First-principles data

crystal; symmetry; functional; remark; total magnetic moment per atom [μ_B/atom]
TiO2 (titanium(IV) oxide); Fd-3m; DFT-r2SCAN; -; 0.0
ordered Hg17CdO19; C2; DFT-HSE06; -; 0.0
NaSr7Ge8O24; Pm-3m; DFT-r2SCAN; -; 0.0
EuAg3MgIr3(SO4)8; C2/m; HSEsol; the magnetic order is undecided; 0.1
CaMgGa2; I-42d; r2SCAN+rVV10; -; 0.0
K2Zn3Sb3; P63/mcm; r2SCAN+rVV10; -; 0.0
Ge4SbTe3; R-3m; r2SCAN+rVV10; -; 0.0
TlLaS2; R-3m; r2SCAN+rVV10; -; 0.0
V4W3MoO22; P1; r2SCAN+rVV10; -; 0.0
K3MoF6 (potassium hexafluoromolybdate(III)); Ia-3; DFT-r2SCAN; the magnetic order is undecided; 0.3
NaCuSnTe2; Pnma; DFT-r2SCAN; -; 0.0
CaZn3As3; P63/mmc; DFT-r2SCAN; -; 0.0
Na2ZnSiO4 (sodium zinc orthosilicate); Pc; r2SCAN+rVV10; -; 0.0
CsLi2Ba2Pt2; I4/mmm; r2SCAN+rVV10; the magnetic order is undecided; 0.0
TlAg16Al7B8Se32; P-4; r2SCANh; -; 0.0
TaMnGa4Al2; P-4m2; DFT-r2SCAN; -; 0.0